crystal	space group	system	method	remark	result
amorphous InGaZnO4 (cooled at 270 K/ps)	-	O atom (bonded to 1 In and 3 Zn; 3.78 Å from the defect) at an O vacancy (charge 0; the missing O was bonded to 2 In and 2 Zn; nearest metals Zn at 1.5 Å, Zn at 1.9 Å, In at 1.9 Å, In at 2.4 Å and Ga at 3.5 Å)	HSE06 on r²SCAN geometries	such values missed their lab check; a learned potential made the glass	oxygen-17 quadrupolar coupling C_Q 2.62 MHz
wurtzite AlN alloyed with Ca and Ti at 16.7% and 16.7% of the cation sites, respectively	-	(0001) film, +1% biaxial strain, one Al₃₂Ca₈Ti₈N₄₈ SQS, single-domain	r²SCAN	the same calculation in r2SCAN+rVV10 missed its lab check	d33,f along the film normal 7.07 pm/V
cubic PtSbS	P2₁3	r2SCAN-relaxed structure	r²SCAN + SOC	-	Sharvin conductance per unit area through the (001) plane 0.263 ×10¹⁵ S/m²; Sharvin conductance per unit area through the (110) plane 0.263 ×10¹⁵ S/m²; Sharvin conductance per unit area through the (111) plane 0.270 ×10¹⁵ S/m²
cubic Ir	Fm3̄m	freestanding (100) thin film (t = 0.77 nm), 4 atomic layers thick, top surface covered by an ordered hydrogen overlayer at 6.7 atoms nm⁻²	r²SCAN	-	density of states at the Fermi energy per conductor atom 1.22 states/(eV atom)
hydroxyl-terminated MgO(111) with 13.1 bridging OH groups per square nanometer	-	Cl atom (bonded to Al; accepting 2 H bonds from O) of intact adsorbed AlMe2Cl, at a coverage of 1.09/nm²	HSE06 ΔSCF on r²SCAN+rVV10 geometries	not checked against measurements	core-level Cl 2p3/2 binding-energy shift (relative to Cl bonded to Al in gaseous AlMe2Cl) -3.60 eV
the gas-phase reaction Hf(nPr)(OMe)3 → HfH(OMe)3 + propene	-	-	CCSD(T)//PBE0-D3(BJ)	not checked against measurements	reaction enthalpy at 298 K 105.0 kJ/mol
reaction Ti(CH3)2Cp2(g) + 3 Al(C2H5)3(g) → Al3Ti(s) + 12/5 CpH(g) + 9 C2H4(g) + 53/10 H2(g)	-	-	RPBE//rev-vdW-DF2	this method missed its lab check, putting depositions too far uphill	ZPE-uncorrected reaction energy (electronic energies only) 7.66 eV; ΔrG at 200 °C, pi = 1 bar for every gas -1.63 eV; ΔrG at 300 °C, pi = 1 bar for every gas -3.26 eV; ΔrG at 400 °C, pi = 1 bar for every gas -4.87 eV
CsCl-type RhAl(110) with one adsorbed Ta atom per cell	-	100 Å² surface cell	PBEsol + Boltzmann transport	the same calculation in r2SCAN missed its lab check on pure metals; a wider cell would probably scatter more	non-specularity 1 − p of electron scattering (0 if specular) 0.337; direction-averaged (ρ − ρ_bulk)·d per surface of a thick film 9.34 μΩ cm nm; surface-scattering contribution to the resistivity–thickness product per surface, thick-film limit, current along [001] 12.32 μΩ cm nm; surface-scattering contribution to the resistivity–thickness product per surface, thick-film limit, current along [11̄0] 6.36 μΩ cm nm; per-defect diffuse scattering cross section 23.6 Å²; defect-induced increase in the resistivity-thickness product, scaled to a defect density of 1 nm⁻² 6.54 μΩ cm nm